With r2SCAN-D4/SMD//B3LYP-D4, we obtain for Si–Ge bond cleavage in SiH(OH)<sub>2</sub>-GeH<sub>3</sub> (a cluster model of SiGe) by aqueous F⁻ in the presence of NH<sub>4</sub>⁺ (extra explicit H2O: 3, etchant: 1 mol/L, preassociated, mechanism: associative) (remark: this method missed its lab check) a Gibbs energy of the reactant complex relative to the separated reactants (25 °C) of 2.9 kJ/mol, a Gibbs energy of the first transition state relative to the separated reactants (Si-F forms, 25 °C) of 32.1 kJ/mol, a Gibbs energy of the first intermediate relative to the separated reactants (adduct, 25 °C) of 25.0 kJ/mol, a Gibbs energy of the second transition state relative to the separated reactants (Si-Ge breaks, 25 °C) of 29.9 kJ/mol, a Gibbs energy of the second intermediate relative to the separated reactants (with the bond broken and a new group on the center, 25 °C) of 1.9 kJ/mol and a Gibbs energy of the third transition state relative to the separated reactants (H transfer, 25 °C) of 1.3 kJ/mol.
With PBE0-D3(BJ)/SMD//B3LYP-D4, we obtain for the aqueous cleavage of the Si-Br bond of Si(SiH3)3-Br (a cluster model of silicon after a halogen's etch) by water (2 further explicit waters, in pure water, associative path) (remark: this method missed its lab check) a Gibbs energy of the reactant complex relative to the separated reactants (25 °C) of 24.7 kJ/mol, a Gibbs energy of the intermediate relative to the separated reactants (adduct, 25 °C) of 15.6 kJ/mol, a Gibbs energy of the second transition state relative to the separated reactants (Si-Br breaks and H transfer, 25 °C) of 19.1 kJ/mol and a Gibbs energy of the product complex relative to the separated reactants (25 °C) of 9.2 kJ/mol.
Calculations on Ge–Si bond oxidation in Ge(SiH<sub>3</sub>)(OH)F-SiH<sub>3</sub> (SiGe model cluster) by aqueous HO<sub>2</sub>⁻ (3 extra explicit H2O, [etchant] = 1 M, multistep oxidation pathway) with ωB97M-V/C-PCM//B3LYP-D4 (remark: this method missed its lab check) yield a Gibbs energy of the reactant complex relative to the separated reactants (25 °C) of -8.4 kJ/mol, a Gibbs energy of the first intermediate relative to the separated reactants (with the bond whole, 25 °C) of -27.9 kJ/mol, a Gibbs energy of the second intermediate relative to the separated reactants (with the bond broken and nothing in its place, 25 °C) of -47.4 kJ/mol, a Gibbs energy of the third transition state relative to the separated reactants (Ge-O forms, O-O breaks and H transfer, 25 °C) of -4.7 kJ/mol and a Gibbs energy of the product complex relative to the separated reactants (25 °C) of -496.7 kJ/mol.
With r2SCAN-D4/SMD//B3LYP-D4, we obtain for the aqueous cleavage of the Si-N bond of Si(OH)3-NHSiH3 (a cluster model of silicon nitride) by water (helped by H2SO4) (3 further explicit waters, etchant at 1 mol/L, its parts already together, associative path) (remark: this method missed its lab check) a Gibbs energy of the reactant complex relative to the separated reactants (25 °C) of 4.0 kJ/mol.
With PBE0-D3(BJ)/SMD//B3LYP-D4, we obtain for the aqueous cleavage of the Si-N bond of Si(NHSiH3)F2-NHSiH3 (a cluster model of silicon nitride) by HF with HCl (3 further explicit waters, etchant at 1 mol/L, its parts already together, associative path) (remark: this method missed its lab check) a Gibbs energy of the reactant complex relative to the separated reactants (25 °C) of 23.6 kJ/mol, a Gibbs energy of the first transition state relative to the separated reactants (Si-F forms and H transfer, 25 °C) of 44.7 kJ/mol, a Gibbs energy of the first intermediate relative to the separated reactants (adduct, 25 °C) of -9.0 kJ/mol, a Gibbs energy of the second intermediate relative to the separated reactants (adduct, 25 °C) of -8.6 kJ/mol, a Gibbs energy of the second transition state relative to the separated reactants (2 H transfers, 25 °C) of 0.3 kJ/mol and a Gibbs energy of the third intermediate relative to the separated reactants (adduct, 25 °C) of -9.7 kJ/mol.
With ωB97M-V/SMD//B3LYP-D4, we obtain for F⁻-induced Si–Si bond scission in the silicon model cluster Si(SiH<sub>3</sub>)(OH)<sub>2</sub>–SiH<sub>3</sub> in water (A-type (associative) path, +1 explicit H2O, 1 M etchant) (remark: this method missed its lab check; with so few waters the separated reactants lie too high, so the etchant seems too reactive) a Gibbs energy of the reactant complex relative to the separated reactants (25 °C) of -13.5 kJ/mol, a Gibbs energy of the first transition state relative to the separated reactants (Si-F forms, 25 °C) of 2.2 kJ/mol, a Gibbs energy of the first intermediate relative to the separated reactants (adduct, 25 °C) of -13.8 kJ/mol, a Gibbs energy of the second transition state relative to the separated reactants (Si-Si breaks, 25 °C) of -9.3 kJ/mol, a Gibbs energy of the second intermediate relative to the separated reactants (with the bond broken and a new group on the center, 25 °C) of -17.0 kJ/mol and a Gibbs energy of the third transition state relative to the separated reactants (H transfer, 25 °C) of -11.6 kJ/mol.
Calculations on the aqueous cleavage of the Si-O bond of SiF3-OTi(OH)3 (a cluster model of a silicate of Ti) by acid hydrolysis with H3O⁺ (3 further explicit waters, etchant at 1 mol/L, associative path) with LC-ωPBE-D3(BJ)/SMD//B3LYP-D4 (remark: this method missed its lab check; includes the metal's uptake of water; the metal may hold too few waters; forms with a further bridge, which can be much lower, were left out) yield a Gibbs energy of the reactant complex relative to the separated reactants (25 °C) of 3.5 kJ/mol, a Gibbs energy of the first transition state relative to the separated reactants (Si-O forms, 25 °C) of 28.2 kJ/mol, a Gibbs energy of the first intermediate relative to the separated reactants (adduct, 25 °C) of 17.0 kJ/mol, a Gibbs energy of the second transition state relative to the separated reactants (H transfer, 25 °C) of 18.9 kJ/mol, a Gibbs energy of the second intermediate relative to the separated reactants (adduct, 25 °C) of 11.3 kJ/mol and a Gibbs energy of the third transition state relative to the separated reactants (Si-O breaks, 25 °C) of 37.4 kJ/mol.
With LC-ωPBE-D3(BJ)/SMD//B3LYP-D4, we obtain for the Si–O bond-breaking reaction with two HF in aqueous etching of SiO<sub>2</sub>, modeled by the Si(OSiH<sub>3</sub>)<sub>3</sub>-OSiH<sub>3</sub> cluster (extra explicit H2O: 3, etchant: 1 mol/L, preassociated, mechanism: associative) (remark: this method missed its lab check) a Gibbs energy of the reactant complex relative to the separated reactants (25 °C) of 36.1 kJ/mol, a Gibbs energy of the first transition state relative to the separated reactants (Si-F forms and H transfer, 25 °C) of 71.2 kJ/mol, a Gibbs energy of the first intermediate relative to the separated reactants (adduct, 25 °C) of 65.8 kJ/mol, a Gibbs energy of the second intermediate relative to the separated reactants (adduct, 25 °C) of 55.6 kJ/mol, a Gibbs energy of the third intermediate relative to the separated reactants (adduct, 25 °C) of 57.9 kJ/mol and a Gibbs energy of the third transition state relative to the separated reactants (Si-O breaks, 25 °C) of 60.6 kJ/mol.
Calculations on In–N bond cleavage in In(NH<sub>2</sub>)<sub>2</sub>(NH<sub>3</sub>)-NHIn(NH<sub>2</sub>)<sub>2</sub>(NH<sub>3</sub>) (a cluster model of InN) by OH⁻ in aqueous solution (1 M etchant, +3 explicit H2O, hydrolytic cleavage) with LC-ωPBE-D3(BJ)/SMD//B3LYP-D4 (remark: this method missed its lab check; includes the metal's uptake of water; the metal may hold too few waters; forms with a further bridge, which can be much lower, were left out) yield a Gibbs energy of the reactant complex relative to the separated reactants (25 °C) of -106.0 kJ/mol, a Gibbs energy of the transition state relative to the separated reactants (In-N breaks, 25 °C) of -61.5 kJ/mol and a Gibbs energy of the product complex relative to the separated reactants (25 °C) of -94.0 kJ/mol.
Calculations on the aqueous cleavage of the Si-C bond of Si(OH)3-CH3 (a cluster model of a low-k organosilicate) by water (1 further explicit water, in pure water, direct path with no adduct) with r2SCAN-D4/SMD//B3LYP-D4 (remark: this method missed its lab check) yield a Gibbs energy of the reactant complex relative to the separated reactants (25 °C) of 9.5 kJ/mol, a Gibbs energy of the transition state relative to the separated reactants (Si-O forms, Si-C breaks and H transfer, 25 °C) of 189.8 kJ/mol and a Gibbs energy of the product complex relative to the separated reactants (25 °C) of -78.9 kJ/mol.
With ωB97M-V/SMD//B3LYP-D4, we obtain for the aqueous cleavage of the Ge-Si bond of GeH(OH)2-SiH3 (a cluster model of SiGe) by HF2⁻ with NH4⁺ (3 further explicit waters, etchant at 1 mol/L, its parts already together, associative path) (remark: this method missed its lab check) a Gibbs energy of the reactant complex relative to the separated reactants (25 °C) of 16.0 kJ/mol, a Gibbs energy of the first intermediate relative to the separated reactants (adduct, 25 °C) of 34.4 kJ/mol, a Gibbs energy of the second transition state relative to the separated reactants (Ge-Si breaks, 25 °C) of 150.6 kJ/mol, a Gibbs energy of the second intermediate relative to the separated reactants (with the bond broken and a new group on the center, 25 °C) of 139.3 kJ/mol, a Gibbs energy of the third transition state relative to the separated reactants (2 H transfers, 25 °C) of 144.0 kJ/mol and a Gibbs energy of the product complex relative to the separated reactants (25 °C) of -30.9 kJ/mol.
Calculations on aqueous-phase silicon–nitrogen bond hydrolysis assisted by NH<sub>3</sub> in silicon nitride modeled as the Si(NH<sub>2</sub>)F<sub>2</sub>-N(SiH<sub>3</sub>)<sub>2</sub> cluster (3 additional explicit H₂O, etchant at 1 mol L⁻¹, associative reaction path) with PBE0-D3(BJ)/SMD//B3LYP-D4 (remark: this method missed its lab check) yield a Gibbs energy of the reactant complex relative to the separated reactants (25 °C) of 27.9 kJ/mol, a Gibbs energy of the first transition state relative to the separated reactants (Si-O forms, 25 °C) of 34.3 kJ/mol, a Gibbs energy of the first intermediate relative to the separated reactants (adduct, 25 °C) of 29.0 kJ/mol, a Gibbs energy of the second intermediate relative to the separated reactants (adduct, 25 °C) of -17.1 kJ/mol, a Gibbs energy of the third transition state relative to the separated reactants (H transfer, 25 °C) of -12.9 kJ/mol and a Gibbs energy of the third intermediate relative to the separated reactants (adduct, 25 °C) of -17.8 kJ/mol.
With ωB97M-V/SMD//B3LYP-D4, we obtain for the Si-N cleavage reaction in silicon nitride wet etching by aqueous OH⁻ (model cluster Si(NH<sub>2</sub>)<sub>3</sub>-NH<sub>2</sub>) (2 additional explicit H₂O, etchant at 1 mol L⁻¹, associative reaction path) (remark: this method missed its lab check) a Gibbs energy of the reactant complex relative to the separated reactants (25 °C) of 26.6 kJ/mol, a Gibbs energy of the first transition state relative to the separated reactants (Si-O forms and H transfer, 25 °C) of 71.3 kJ/mol, a Gibbs energy of the first intermediate relative to the separated reactants (adduct, 25 °C) of 41.2 kJ/mol, a Gibbs energy of the second intermediate relative to the separated reactants (adduct, 25 °C) of 26.4 kJ/mol, a Gibbs energy of the third transition state relative to the separated reactants (Si-N breaks, 25 °C) of 30.8 kJ/mol and a Gibbs energy of the product complex relative to the separated reactants (25 °C) of -30.4 kJ/mol.
With ωB97M-V/SMD//B3LYP-D4, we obtain for the aqueous cleavage of the Si-O bond of Si(CH<sub>3</sub>)<sub>2</sub>(OH)-OSiH<sub>3</sub> (a cluster model of a low-k organosilicate) by HO<sub>2</sub>⁻ with its O-O bond intact (3 additional explicit H₂O, etchant at 1 mol L⁻¹, associative reaction path) (remark: this method missed its lab check) a Gibbs energy of the reactant complex relative to the separated reactants (25 °C) of -3.1 kJ/mol, a Gibbs energy of the first transition state relative to the separated reactants (Si-O forms, 25 °C) of 39.5 kJ/mol, a Gibbs energy of the intermediate relative to the separated reactants (adduct, 25 °C) of 32.8 kJ/mol, a Gibbs energy of the second transition state relative to the separated reactants (Si-O breaks, 25 °C) of 53.4 kJ/mol and a Gibbs energy of the product complex relative to the separated reactants (25 °C) of 9.4 kJ/mol.
Calculations on Ge–Si bond cleavage in GeH<sub>2</sub>(SiH<sub>3</sub>)-SiH<sub>3</sub> (a cluster model of SiGe) by OH⁻ in aqueous solution (2 extra explicit H2O, [etchant] = 1 M, direct route, no adduct) with r2SCAN-D4/SMD//B3LYP-D4 (remark: this method missed its lab check) yield a Gibbs energy of the reactant complex relative to the separated reactants (25 °C) of 27.2 kJ/mol, a Gibbs energy of the first transition state relative to the separated reactants (Ge-O forms and Ge-Si breaks, 25 °C) of 103.3 kJ/mol, a Gibbs energy of the intermediate relative to the separated reactants (with the bond broken and a new group on the center, 25 °C) of 96.0 kJ/mol, a Gibbs energy of the second transition state relative to the separated reactants (H transfer, 25 °C) of 92.6 kJ/mol and a Gibbs energy of the product complex relative to the separated reactants (25 °C) of 28.0 kJ/mol.
With ωB97M-V/C-PCM//B3LYP-D4, we obtain for neutral aqueous hydrolysis of Ge(OH)<sub>3</sub>–OGe(OH)<sub>3</sub> (a cluster mimicking GeO<sub>2</sub>) at the Ge–O bond (6 additional explicit water molecules, pure water, associative mechanism) (remark: this method missed its lab check) a Gibbs energy of the reactant complex relative to the separated reactants (25 °C) of 5.3 kJ/mol, a Gibbs energy of the first transition state relative to the separated reactants (Ge-O forms, 25 °C) of 14.9 kJ/mol, a Gibbs energy of the first intermediate relative to the separated reactants (adduct, 25 °C) of 14.1 kJ/mol, a Gibbs energy of the second intermediate relative to the separated reactants (adduct, 25 °C) of 46.9 kJ/mol, a Gibbs energy of the third intermediate relative to the separated reactants (adduct, 25 °C) of 24.0 kJ/mol and a Gibbs energy of the fourth transition state relative to the separated reactants (Ge-O breaks, 25 °C) of 25.7 kJ/mol.
With ωB97M-V/C-PCM//B3LYP-D4, we obtain for the cleavage of the Si–H bond in Si(SiH<sub>3</sub>)<sub>3</sub>-H (Si cluster model) by aqueous HF<sub>2</sub>⁻ (no added explicit water, 1 mol L⁻¹ etchant, associative reaction path) (remark: this method missed its lab check; with so few waters the separated reactants lie too high, so the etchant seems too reactive) a Gibbs energy of the reactant complex relative to the separated reactants (25 °C) of 26.0 kJ/mol, a Gibbs energy of the first transition state relative to the separated reactants (Si-F forms, 25 °C) of 73.2 kJ/mol, a Gibbs energy of the intermediate relative to the separated reactants (adduct, 25 °C) of 54.1 kJ/mol, a Gibbs energy of the second transition state relative to the separated reactants (Si-H breaks and H transfer, 25 °C) of 76.4 kJ/mol and a Gibbs energy of the product complex relative to the separated reactants (25 °C) of -49.5 kJ/mol.
Calculations on HF-mediated Si–Ge bond scission in the SiGe model cluster Si(OH)F<sub>2</sub>-GeH<sub>3</sub> in water (3 additional explicit H₂O, etchant at 1 mol L⁻¹, associative reaction path) with LC-ωPBE-D3(BJ)/SMD//B3LYP-D4 (remark: this method missed its lab check) yield a Gibbs energy of the reactant complex relative to the separated reactants (25 °C) of 21.2 kJ/mol, a Gibbs energy of the first transition state relative to the separated reactants (Si-F forms and 2 H transfers, 25 °C) of 38.1 kJ/mol, a Gibbs energy of the intermediate relative to the separated reactants (adduct, 25 °C) of 15.1 kJ/mol, a Gibbs energy of the second transition state relative to the separated reactants (Si-Ge breaks and 2 H transfers, 25 °C) of 95.3 kJ/mol and a Gibbs energy of the product complex relative to the separated reactants (25 °C) of -73.8 kJ/mol.
Calculations on the aqueous H<sub>2</sub>O<sub>2</sub> + F⁻ oxidation of the Si–C bond of Si(OH)F<sub>2</sub>–CH<sub>3</sub>, a cluster model of low-κ OSG (3 extra explicit H2O, preassociated etchant at 1 mol/L, multistep oxidation) with DLPNO-CCSD(T)/CBS//B3LYP-D4 plus ωB97M-V/SMD solvation (remark: this method missed its lab check) yield a Gibbs energy of the reactant complex relative to the separated reactants (25 °C) of 11.3 kJ/mol, a Gibbs energy of the first transition state relative to the separated reactants (Si-O forms and H transfer, 25 °C) of 40.9 kJ/mol, a Gibbs energy of the intermediate relative to the separated reactants (adduct, 25 °C) of 32.3 kJ/mol, a Gibbs energy of the second transition state relative to the separated reactants (C-O forms, Si-C breaks, O-O breaks and H transfer, 25 °C) of 120.5 kJ/mol and a Gibbs energy of the product complex relative to the separated reactants (25 °C) of -345.7 kJ/mol.
Calculations on the aqueous cleavage of the Si-O bond of Si(CH=CH2)(CH3)2-OSiH3 (a cluster model of a silylated oxide or low-k film) by HF2⁻ (3 additional explicit H₂O, etchant at 1 mol L⁻¹, associative reaction path) with ωB97M-V/SMD//B3LYP-D4 (remark: this method missed its lab check) yield a Gibbs energy of the reactant complex relative to the separated reactants (25 °C) of 29.0 kJ/mol, a Gibbs energy of the first transition state relative to the separated reactants (Si-F forms and 2 H transfers, 25 °C) of 75.3 kJ/mol, a Gibbs energy of the intermediate relative to the separated reactants (adduct, 25 °C) of 65.2 kJ/mol, a Gibbs energy of the second transition state relative to the separated reactants (Si-O breaks and H transfer, 25 °C) of 65.9 kJ/mol and a Gibbs energy of the product complex relative to the separated reactants (25 °C) of 24.0 kJ/mol.
With PBE0-D3(BJ)/SMD//B3LYP-D4, we obtain for aqueous Si–H oxidation of SiH(OH)<sub>2</sub>-H with HO<sub>2</sub>⁻ as the oxidizing agent (3 extra explicit H2O, [etchant] = 1 M, multistep oxidation pathway) (remark: this method missed its lab check) a Gibbs energy of the reactant complex relative to the separated reactants (25 °C) of -16.5 kJ/mol, a Gibbs energy of the first transition state relative to the separated reactants (Si-O forms, 25 °C) of 22.9 kJ/mol, a Gibbs energy of the intermediate relative to the separated reactants (adduct, 25 °C) of 1.0 kJ/mol, a Gibbs energy of the second transition state relative to the separated reactants (H-O forms, Si-H breaks, O-O breaks and H transfer, 25 °C) of 38.2 kJ/mol and a Gibbs energy of the product complex relative to the separated reactants (25 °C) of -448.3 kJ/mol.
With ωB97M-V/C-PCM//B3LYP-D4, we obtain for neutral aqueous hydrolysis of Si(OSiH<sub>3</sub>)(OH)<sub>2</sub>–OSiH<sub>3</sub> (a cluster mimicking SiO<sub>2</sub>) at the Si–O bond (6 additional explicit water molecules, pure water, associative mechanism) (remark: this method missed its lab check) a Gibbs energy of the reactant complex relative to the separated reactants (25 °C) of 11.9 kJ/mol, a Gibbs energy of the first intermediate relative to the separated reactants (adduct, 25 °C) of 78.2 kJ/mol, a Gibbs energy of the second transition state relative to the separated reactants (H transfer, 25 °C) of 80.3 kJ/mol, a Gibbs energy of the second intermediate relative to the separated reactants (adduct, 25 °C) of 73.4 kJ/mol and a Gibbs energy of the product complex relative to the separated reactants (25 °C) of 28.5 kJ/mol.
Calculations on Si–C bond breaking by HF<sub>2</sub>⁻ ions in aqueous solution for SiF<sub>3</sub>–C<sub>2</sub>H<sub>5</sub>, a cluster model of an unexposed or plasma-treated low-k dielectric film (3 additional explicit H₂O, etchant at 1 mol L⁻¹, associative reaction path) with DLPNO-CCSD(T)/CBS//B3LYP-D4 plus ωB97M-V/SMD solvation (remark: this method missed its lab check) yield a Gibbs energy of the reactant complex relative to the separated reactants (25 °C) of 29.1 kJ/mol, a Gibbs energy of the first transition state relative to the separated reactants (Si-F forms, 25 °C) of 36.1 kJ/mol, a Gibbs energy of the first intermediate relative to the separated reactants (adduct, 25 °C) of 10.2 kJ/mol, a Gibbs energy of the second transition state relative to the separated reactants (Si-F forms and H transfer, 25 °C) of 47.1 kJ/mol, a Gibbs energy of the second intermediate relative to the separated reactants (adduct, 25 °C) of 46.0 kJ/mol and a Gibbs energy of the third transition state relative to the separated reactants (Si-C breaks and H transfer, 25 °C) of 123.4 kJ/mol.
With PBE0-D3(BJ)/SMD//B3LYP-D4, we obtain for the wet-etch reaction in which aqueous HF<sub>2</sub>⁻ breaks the Ge-Ge bond of germanium modeled as a Ge(OH)<sub>2</sub>F-GeH<sub>3</sub> cluster (3 additional explicit H₂O, etchant at 1 mol L⁻¹, associative reaction path) (remark: this method missed its lab check) a Gibbs energy of the reactant complex relative to the separated reactants (25 °C) of 16.4 kJ/mol, a Gibbs energy of the first intermediate relative to the separated reactants (adduct, 25 °C) of 13.4 kJ/mol, a Gibbs energy of the second transition state relative to the separated reactants (Ge-F forms and 2 H transfers, 25 °C) of 74.9 kJ/mol, a Gibbs energy of the second intermediate relative to the separated reactants (adduct, 25 °C) of 38.4 kJ/mol, a Gibbs energy of the third transition state relative to the separated reactants (Ge-Ge breaks, 25 °C) of 140.8 kJ/mol and a Gibbs energy of the third intermediate relative to the separated reactants (with the bond broken and a new group on the center, 25 °C) of 122.3 kJ/mol.